Simulation summary

crystal & space group & method & calculated maximum gap around the Fermi energy [eV] & calculated occupied-unoccupied gap [eV] \\
\hline
Cd$_{3}$Mg$_{2}$Se$_{5}$ & I$\bar{4}$m2 & PBEsol & 1.197 & 1.197 \\